WScSr₂O₆ in P-1, #2 by r2SCAN+U => electron density-of-states effective mass 1.9 m_0, effective conduction band density of states (300 K) 6.5e+19 cm^-3, energy offset of the next same-spin conduction band 0.08 eV, hole mass 5.5 m_0, mh* (DOS) 11 m_0, effective density of states at the valence band edge at 300 K 9.4e+20 cm^-3
Na2Hf(OH)6 in R-3 by r2SCAN+rVV10 => electron density-of-states effective mass 0.49 m_0, effective conduction band density of states (300 K) 8.5e+18 cm^-3, energy difference between the first and second conduction bands 1.05 eV, hole mass 9.4 m_0, mh* (DOS) 23 m_0, effective density of states at the valence band edge at 300 K 2.8e+21 cm^-3
Pt₂CaSr₇O₁₂ in R32, #155 by r2SCAN => electron density-of-states effective mass 13 m_0, effective conduction band density of states (300 K) 1.2e+21 cm^-3, energy difference between the first and second conduction bands 0.00 eV, hole mass 2.4 m_0, mh* (DOS) 2.4 m_0, effective density of states at the valence band edge at 300 K 9.5e+19 cm^-3
Re₂NaCsO₈ in P-3m1, #164 by r2SCAN => electron density-of-states effective mass 19 m_0, effective conduction band density of states (300 K) 2e+21 cm^-3, energy difference between the first and second conduction bands 0.00 eV, hole mass 7.5 m_0, mh* (DOS) 8.3 m_0, effective density of states at the valence band edge at 300 K 6e+20 cm^-3
CsCu2Sc3Se6 in C2/m by r2SCAN => electron density-of-states effective mass 1.9 m_0, effective conduction band density of states (300 K) 6.5e+19 cm^-3, energy difference between the first and second conduction bands 0.44 eV, hole mass 0.50 m_0, mh* (DOS) 0.66 m_0, effective density of states at the valence band edge at 300 K 1.3e+19 cm^-3
C₁₀H₁₆Li₄N₂O₁₀ in P-1, #2 by r2SCAN+rVV10 => electron density-of-states effective mass 14 m_0, effective conduction band density of states (300 K) 1.3e+21 cm^-3, energy difference between the first and second conduction bands 0.08 eV, hole mass 16 m_0, mh* (DOS) 13 m_0, effective density of states at the valence band edge at 300 K 1.2e+21 cm^-3
IrCoHf₂Sb₂ in Pm, #6 by r2SCAN => electron density-of-states effective mass 2.4 m_0, effective conduction band density of states (300 K) 9.2e+19 cm^-3, energy difference between the first and second conduction bands 0.25 eV, hole mass 0.86 m_0, mh* (DOS) 1.4 m_0, effective density of states at the valence band edge at 300 K 4.4e+19 cm^-3
C₁₈H₁₈O₄S₂ in C2, #5 by r2SCAN+rVV10 => electron density-of-states effective mass 4.8 m_0, effective conduction band density of states (300 K) 2.6e+20 cm^-3, energy difference between the first and second conduction bands 0.02 eV, hole mass 7.5 m_0, mh* (DOS) 7.6 m_0, effective density of states at the valence band edge at 300 K 5.2e+20 cm^-3
ZrNaKCl₆ in P-31c, #163 by r2SCAN+rVV10 => electron density-of-states effective mass 16 m_0, effective conduction band density of states (300 K) 1.6e+21 cm^-3, energy difference between the first and second conduction bands 0.00 eV, hole mass 14 m_0, mh* (DOS) 23 m_0, effective density of states at the valence band edge at 300 K 2.7e+21 cm^-3
VTl₂NaCl₆ in C2/m, #12 by r2SCAN+U+rVV10 => electron density-of-states effective mass 9.5 m_0, effective conduction band density of states (300 K) 7.4e+20 cm^-3, energy offset of the next same-spin conduction band 1.19 eV, hole mass 5.4 m_0, mh* (DOS) 9.1 m_0, effective density of states at the valence band edge at 300 K 6.9e+20 cm^-3
Ti₂La₂O₅S₂ in I4/mmm, #139 by r2SCAN => electron density-of-states effective mass 2.1 m_0, effective conduction band density of states (300 K) 7.6e+19 cm^-3, energy difference between the first and second conduction bands 0.03 eV, hole mass 0.75 m_0, mh* (DOS) 2.7 m_0, effective density of states at the valence band edge at 300 K 1.1e+20 cm^-3
Mg₃K₂Cl₈ in C2/m, #12 by r2SCAN+rVV10 => electron density-of-states effective mass 0.44 m_0, effective conduction band density of states (300 K) 7.2e+18 cm^-3, energy difference between the first and second conduction bands 1.72 eV, hole mass 6.2 m_0, mh* (DOS) 13 m_0, effective density of states at the valence band edge at 300 K 1.2e+21 cm^-3
Sn₂SrCs₂Se₄ in C2/m, #12 by r2SCAN+rVV10 => electron density-of-states effective mass 0.73 m_0, effective conduction band density of states (300 K) 1.6e+19 cm^-3, energy difference between the first and second conduction bands 0.76 eV, hole mass 0.65 m_0, mh* (DOS) 2.3 m_0, effective density of states at the valence band edge at 300 K 8.9e+19 cm^-3
C₁₀H₁₆Br₆In₂P₂ in Pm, #6 by r2SCAN+rVV10 => electron density-of-states effective mass 2.6 m_0, effective conduction band density of states (300 K) 1e+20 cm^-3, energy difference between the first and second conduction bands 0.28 eV, hole mass 8.2 m_0, mh* (DOS) 8.9 m_0, effective density of states at the valence band edge at 300 K 6.6e+20 cm^-3
Rb2AuBrF8 in Immm by r2SCAN => electron density-of-states effective mass 38 m_0, effective conduction band density of states (300 K) 5.8e+21 cm^-3, energy difference between the first and second conduction bands 1.21 eV, hole mass 5.1 m_0, mh* (DOS) 7.7 m_0, effective density of states at the valence band edge at 300 K 5.4e+20 cm^-3
Fr₂SCl₆ in Fm-3m, #225 by r2SCAN+rVV10 => electron density-of-states effective mass 1.8 m_0, effective conduction band density of states (300 K) 5.8e+19 cm^-3, energy difference between the first and second conduction bands 0.70 eV, hole mass 3.1 m_0, mh* (DOS) 10 m_0, effective density of states at the valence band edge at 300 K 8e+20 cm^-3
C₄H₃N₃O₄ in P2₁/c, #14 by r2SCAN+rVV10 => electron density-of-states effective mass 9.0 m_0, effective conduction band density of states (300 K) 6.8e+20 cm^-3, energy difference between the first and second conduction bands 0.00 eV, hole mass 3.9 m_0, mh* (DOS) 4.6 m_0, effective density of states at the valence band edge at 300 K 2.5e+20 cm^-3
CdLiKO₂ in C2/m, #12 by r2SCAN => electron density-of-states effective mass 0.42 m_0, effective conduction band density of states (300 K) 6.8e+18 cm^-3, energy difference between the first and second conduction bands 1.99 eV, hole mass 2.4 m_0, mh* (DOS) 3.5 m_0, effective density of states at the valence band edge at 300 K 1.7e+20 cm^-3
CaV2O4 in Fddd by r2SCAN+U => electron density-of-states effective mass 4.3 m_0, effective conduction band density of states (300 K) 2.2e+20 cm^-3, energy offset of the next same-spin conduction band 0.13 eV, hole mass 9.4 m_0, mh* (DOS) 7.8 m_0, effective density of states at the valence band edge at 300 K 5.5e+20 cm^-3
NbK₃O₃S in P2₁/m, #11 by r2SCAN => electron density-of-states effective mass 0.61 m_0, effective conduction band density of states (300 K) 1.2e+19 cm^-3, energy difference between the first and second conduction bands 0.41 eV, hole mass 13 m_0, mh* (DOS) 11 m_0, effective density of states at the valence band edge at 300 K 8.7e+20 cm^-3
pyrochlore Y₂Ge₂O₇ by r2SCAN => electron density-of-states effective mass 0.34 m_0, effective conduction band density of states (300 K) 5e+18 cm^-3, energy difference between the first and second conduction bands 1.41 eV, hole mass 2.6 m_0, mh* (DOS) 11 m_0, effective density of states at the valence band edge at 300 K 9.1e+20 cm^-3
C₂₆H₂₀FeN₁₀O₄S₂ in P-1, #2 by r2SCAN+rVV10 => electron density-of-states effective mass 9.1 m_0, effective conduction band density of states (300 K) 6.9e+20 cm^-3, energy offset of the next same-spin conduction band 0.02 eV, energy offset to the CBM of the other spin channel 0.02 eV, mh* (DOS) 11 m_0, effective density of states at the valence band edge at 300 K 9.6e+20 cm^-3
ZnLaPO in R-3m, #166 by r2SCAN => electron density-of-states effective mass 0.50 m_0, effective conduction band density of states (300 K) 8.9e+18 cm^-3, energy difference between the first and second conduction bands 0.15 eV, hole mass 0.63 m_0, mh* (DOS) 1.6 m_0, effective density of states at the valence band edge at 300 K 5.1e+19 cm^-3
CaMgIn4S8 in R3m by r2SCAN => electron density-of-states effective mass 0.15 m_0, effective conduction band density of states (300 K) 1.5e+18 cm^-3, energy difference between the first and second conduction bands 0.98 eV, hole mass 2.0 m_0, mh* (DOS) 1.8 m_0, effective density of states at the valence band edge at 300 K 6e+19 cm^-3
BaAs2Se4 in Cc by r2SCAN+rVV10 => electron density-of-states effective mass 3.2 m_0, effective conduction band density of states (300 K) 1.4e+20 cm^-3, energy difference between the first and second conduction bands 0.10 eV, hole mass 1.1 m_0, mh* (DOS) 1.2 m_0, effective density of states at the valence band edge at 300 K 3.3e+19 cm^-3
C26H36NiO4P2 in P-1 by r2SCAN+rVV10 => electron density-of-states effective mass 4.9 m_0, effective conduction band density of states (300 K) 2.7e+20 cm^-3, energy offset of the next same-spin conduction band 0.00 eV, energy offset to the CBM of the other spin channel 0.01 eV, hole mass 15 m_0, mh* (DOS) 4.8 m_0
tetragonal CdCu₂GeSe₄ by r2SCAN => electron density-of-states effective mass 0.040 m_0, effective conduction band density of states (300 K) 2e+17 cm^-3, energy difference between the first and second conduction bands 1.79 eV, hole mass 0.74 m_0, mh* (DOS) 2.0 m_0, effective density of states at the valence band edge at 300 K 7.1e+19 cm^-3
CsAt₂F in P4/mmm, #123 by r2SCAN+rVV10 => electron density-of-states effective mass 0.50 m_0, effective conduction band density of states (300 K) 8.8e+18 cm^-3, energy difference between the first and second conduction bands 2.98 eV, hole mass 1.0 m_0, mh* (DOS) 2.6 m_0, effective density of states at the valence band edge at 300 K 1.1e+20 cm^-3
TiP₂S₆ in R3, #146 by r2SCAN+rVV10 => electron density-of-states effective mass 8.9 m_0, effective conduction band density of states (300 K) 6.7e+20 cm^-3, energy difference between the first and second conduction bands 0.08 eV, hole mass 1.5 m_0, mh* (DOS) 5.3 m_0, effective density of states at the valence band edge at 300 K 3.1e+20 cm^-3
Sc₂YRb₃Se₆ in C2/m, #12 by r2SCAN+rVV10 => electron density-of-states effective mass 1.6 m_0, effective conduction band density of states (300 K) 5.1e+19 cm^-3, energy difference between the first and second conduction bands 0.22 eV, hole mass 0.67 m_0, mh* (DOS) 1.3 m_0, effective density of states at the valence band edge at 300 K 3.8e+19 cm^-3
Tutton salt Cs₂Co(SO₄)₂·6H₂O by r2SCAN+U => electron density-of-states effective mass 20 m_0, effective conduction band density of states (300 K) 2.2e+21 cm^-3, energy offset of the next same-spin conduction band 0.00 eV, energy offset to the CBM of the other spin channel 1.04 eV, mh* (DOS) 14 m_0, effective density of states at the valence band edge at 300 K 1.3e+21 cm^-3
Co₂CrTi₃P₆O₂₄ in R3, #146 by r2SCAN+U => electron density-of-states effective mass 8.3 m_0, effective conduction band density of states (300 K) 5.9e+20 cm^-3, energy offset of the next same-spin conduction band 0.14 eV, energy offset to the CBM of the other spin channel 0.19 eV, mh* (DOS) 12 m_0, effective density of states at the valence band edge at 300 K 1.1e+21 cm^-3